According to r²SCAN-L, Pd3CuZn2 (space group #123) has a formation energy per atom of -0.43 eV/atom.
According to PET-MAD-S 1.6 (machine-learned potential), La2RhAu (space group R3m) has a formation energy per atom of -0.79 eV/atom.
At the r²SCAN+rVV10 level, CdNi2AuN (space group #123) shows a formation energy per atom of 0.12 eV/atom.
At the PET-MAD-S 1.6 (machine-learned potential) level, Rb3YI6 (space group #148) shows a formation energy per atom of -1.85 eV/atom.
According to DFT-r2SCAN, Rb2CdI3Cl (space group #71) has a formation energy per atom of -1.54 eV/atom.
At the DFT-PBEsol level, Cd4BeSeTe4 (space group #160) shows a formation energy per atom of -0.36 eV/atom.
According to optB88-vdW, ZnSiAs2 (zinc silicon diarsenide) (space group #33) (remark: doubtful: it includes the strain energy of another functional's geometry) has a formation energy per atom of -0.12 eV/atom. As measured, ZnSiAs2 (I-42d) has a formation enthalpy of -92.9 kJ/mol.
At the PET-OMAD-S (machine-learned potential) level, SnPbYI7 (space group Cm) shows a formation energy per atom of -1.06 eV/atom.
According to DFT-r2SCAN, LaYIr4 (space group #216) has a formation energy per atom of -0.80 eV/atom.
According to SOGGA, Nb4Rh4Bi3Sb (space group #215) (remark: doubtful) has a formation energy per atom of -0.10 eV/atom.
At the DFT-HSE06 level, Y3Cu2 (space group #65) shows a formation energy per atom of -0.18 eV/atom.
At the SCAN level, Zr2InN (space group #166) (remark: doubtful: it includes the strain energy of another functional's geometry) shows a formation energy per atom of -1.24 eV/atom.
According to SCAN, AuSeH (space group P-1) (remark: doubtful: it includes the strain energy of another functional's geometry) has a formation energy per atom of -0.09 eV/atom.
At the WC level, VPd2Cu (space group #139) (remark: doubtful: it includes the strain energy of another functional's geometry) shows a formation energy per atom of -0.21 eV/atom.
According to DFT-PBEsol, Ti4GaO2S (space group #187) has a formation energy per atom of -1.74 eV/atom.
At the DFT-PBEsol level, KNaTa2O6 (space group #225) shows a formation energy per atom of -2.73 eV/atom.
At the DFT-r2SCAN level, AgSrCO3F (space group P-6m2) shows a formation energy per atom of -2.02 eV/atom.
At the r²SCAN+D3(BJ) level, HgZn3TeS3 (space group #8) shows a formation energy per atom of -0.69 eV/atom.
At the optB88-vdW level, CaS3 (calcium trisulfide) (space group #113) shows a formation energy per atom of -1.17 eV/atom.
According to DFT-PBEsol, SrPd2Al3 (space group #191) has a formation energy per atom of -0.69 eV/atom.
According to WC, MgCd4S5 (space group #119) has a formation energy per atom of -0.82 eV/atom.
According to DFT-r2SCAN, Y2PtGa3 (space group Cm) has a formation energy per atom of -0.98 eV/atom.
According to DFT-HSE06, Mg3InN3 (space group #123) has a formation energy per atom of -0.22 eV/atom.
At the optB88-vdW level, La2OS2 (space group #129) shows a formation energy per atom of -2.87 eV/atom.